crystal & case & theory & ⁷⁵As NQCC [MHz] & Voronoi spin population of the atom [electrons] \\
\hline
GaAs & substitutional N impurity at the As site complexed with a Ga vacancy, charge -1, spin 1, about Cs symmetry, nucleus: As with 4 Ga at 2.45 to 2.47 Å, 4.06 Å from the atom with the most spin, mean of 2 alike & PBEsol on HSE06 geometries & 6.92 & 0.040 \\